Computed values

[B3LYP-D4/C-PCM] third intermediate in the aqueous cleavage of the Si-Si bond of SiH2(OH)-Si(SiH3)2GeH3 (a cluster model of SiGe) by HF2⁻, 3 further explicit waters, etchant at 1 mol/L, associative path; at this point: with the bond broken and a new group on the center: Si–Si distance to the leaving group = 4.776 Å, length of the new Si-F bond = 1.631 Å, entering group–reaction centre–leaving group bond angle = 144 deg
[B3LYP-D4/C-PCM] second transition state in the aqueous oxidation of the Si-Si bond of SiH2F-SiH3 (a cluster model of silicon) by peracetic acid, 3 further explicit waters, etchant at 1 mol/L, multistep oxidation; at this point: Si-O forms, Si-Si breaks, O-O breaks and 2 H transfers: Si–Si distance to the leaving group = 2.450 Å, magnitude of the imaginary vibrational frequency = 495 1/cm
[B3LYP-D4/C-PCM] second transition state in the aqueous cleavage of the Si-Si bond of Si(OH)3-SiH3 (a cluster model of silicon) by HF with HCl, 3 further explicit waters, etchant at 1 mol/L, its parts already together, associative path; at this point: Si-Si breaks and 2 H transfers: Si–Si distance to the leaving group = 3.356 Å, magnitude of the imaginary vibrational frequency = 90 1/cm
[B3LYP-D4/C-PCM] first intermediate in the aqueous cleavage of the Si-Si bond of SiH(OH)-SiH2 in the ring SiH(OH)(SiH2)3 (a cluster model of amorphous silicon) by OH⁻, 3 further explicit waters, etchant at 1 mol/L, associative path; at this point: adduct: Si–Si distance to the leaving group = 2.349 Å
[B3LYP-D4/C-PCM] second intermediate in the aqueous cleavage of the Si-Si bond of SiH2(OH)-Si(SiH3)(GeH3)2 (a cluster model of SiGe) by F⁻, 3 further explicit waters, etchant at 1 mol/L, associative path; at this point: with the bond broken and a new group on the center: Si–Si distance to the leaving group = 4.380 Å, length of the new Si-F bond = 1.632 Å, entering group–reaction centre–leaving group bond angle = 135 deg
[B3LYP-D4/C-PCM] third transition state in the aqueous cleavage of the Si-Si bond of Si(AsH2)(SiH3)(OH)-SiH3 (a cluster model of silicon with arsenic) by HF2⁻, 3 further explicit waters, etchant at 1 mol/L, associative path; at this point: 3 H transfers: Si–Si distance to the leaving group = 4.052 Å, magnitude of the imaginary vibrational frequency = 366 1/cm
[B3LYP-D4/C-PCM] first transition state in the aqueous oxidation of the Si-Si bond of Si(SiH3)F2-SiH3 (a cluster model of silicon) by peracetic acid, 3 further explicit waters, etchant at 1 mol/L, multistep oxidation; at this point: Si-O forms and H transfer: Si–Si distance to the leaving group = 2.349 Å, magnitude of the imaginary vibrational frequency = 291 1/cm, internuclear distance of the nascent Si–O bond = 2.144 Å, bond angle between the attacking and departing groups = 84 deg
[B3LYP-D4/C-PCM] fourth transition state in the aqueous oxidation of the Si-Si bond of Si(SiH3)2F-SiH3 (a cluster model of silicon) by HO2⁻, 3 further explicit waters, etchant at 1 mol/L, multistep oxidation; at this point: Si-O forms, Si-Si breaks, O-O breaks and H transfer: Si–Si distance to the leaving group = 2.479 Å, magnitude of the imaginary vibrational frequency = 391 1/cm
[B3LYP-D4/C-PCM] first intermediate in the aqueous cleavage of the Si-Si bond of SiH(SiH3)2-SiH3 (a cluster model of silicon) by F⁻ with NH4⁺, 3 further explicit waters, etchant at 1 mol/L, its parts already together, associative path; at this point: adduct: Si–Si distance to the leaving group = 2.344 Å, length of the new Si-F bond = 1.912 Å, entering group–reaction centre–leaving group bond angle = 91 deg
[B3LYP-D4/C-PCM] second intermediate in the aqueous cleavage of the Si-Si bond of Si(OH)3-SiH3 (a cluster model of silicon) by water (helped by NH3), 3 further explicit waters, etchant at 1 mol/L, associative path; at this point: with the bond broken and a new group on the center: Si–Si distance to the leaving group = 4.282 Å
[B3LYP-D4/C-PCM] third transition state in the aqueous cleavage of the Si-Si bond of SiH(OSiH3)(SiH3)-SiH3 (a cluster model of silicon's native oxide) by OH⁻, 3 further explicit waters, etchant at 1 mol/L, associative path; at this point: H transfer: Si–Si distance to the leaving group = 3.980 Å, magnitude of the imaginary vibrational frequency = 1029 1/cm
[B3LYP-D4/C-PCM] intermediate in the aqueous cleavage of the Si-Si bond of SiH(GeH3)2-SiH3 (a cluster model of SiGe) by water, 3 further explicit waters, in pure water, direct path with no adduct; at this point: with the bond broken and a new group on the center: Si–Si distance to the leaving group = 4.047 Å, length of the new Si-O bond = 1.678 Å, entering group–reaction centre–leaving group bond angle = 48 deg